First-principles data

PET-OMAD, Reuss's bound at 300 K (on a structure that the potential relaxed and DFT didn't) gives orthorhombic thallium(III) fluoride in Pnma, no. 62 a K_R (300 K, MLIP) of 48 GPa. PET-OMAD, Reuss's bound at 300 K, on a structure that the potential relaxed and DFT didn't gives Cs6GaBi3 in P21/m a K_R (300 K, MLIP) of 7.9 GPa.